Computed values

| Crystal | Symmetry | Case | Method | Remark | Result |
|---|---|---|---|---|---|
| ordered Cd₀.₅Zn₀.₅S₀.₇₅Te₀.₂₅ | P3m1, trigonal | substitutional phosphorus impurity at the tellurium site (P_Te) (next to 1 Cd and 3 Zn), 1 in 6 | r²SCAN | doubtful | total magnetic moment per cell 0.470 μB; maximum atom-resolved spin moment 0.077 μB |
| Zr5C3N2 | R-3m | neutral N vacancy, 40-atom cell, from the pure elements | OFR2 | doubtful: it includes the strain energy of another functional's geometry | formation energy 3.52 eV |